Within HSE06 on r²SCAN+rVV10 geometries, (Al,P)-codoped HfO2 in the non-polar Pbcn phase, with Al on 3.12% and P on 3.12% of cation sites (unstressed, disorder represented by a single Hf30AlPO64 quasirandom cell) (remark: not checked against measurements; a more distorted form of the stress-free polar phase is lower) is found to have a highest occupied level relative to that of the polar Pca2_1 phase, aligned at the anions of -0.34 eV and a conduction band minimum relative to that of the polar Pca21 phase (aligned at the anions) of -0.31 eV.

strontium and niobium co-doped ZrO2, antipolar orthorhombic phase (Pbca), at 6.25% and 12.5% of cation sites, respectively (unstressed, disorder represented by a single Zr26Nb4Sr2O64 quasirandom cell) was studied in HSE06 on r²SCAN+rVV10 geometries (remark: not checked against measurements), where its highest occupied level relative to that of the polar Pca2_1 phase, aligned at the anions equals 0.37 eV and its conduction band minimum relative to that of the polar Pca21 phase (aligned at the anions) equals -0.16 eV.